Formula & Symmetry & Method & Magnetic moment [μB/atom] \\
\hline
EuGaTeO6 & P312 & r2SCAN meta-GGA & 0.67 \\
KCdCoCl₅ & C2/c, monoclinic & r²SCAN+U+rVV10 & 0.00 \\
ZrNb₃S₆ & P6₃22, hexagonal & r2SCAN meta-GGA & 0.10 \\
CsNaNp2Cl8 & C2/m & r²SCAN+rVV10 & 0.67 \\
Na₂Li₂IrO₄ & C2/m, monoclinic & r2SCAN meta-GGA & 0.11 \\
V₂Ir₉Zn & P4/mmm, tetragonal & r2SCAN meta-GGA & 0.00 \\
Ti₃V₃C & Fd3̄m, cubic & r2SCAN meta-GGA & 0.10 \\
Cu₆ScO₈I & Fm3̄m, cubic & r2SCAN meta-GGA & 0.25 \\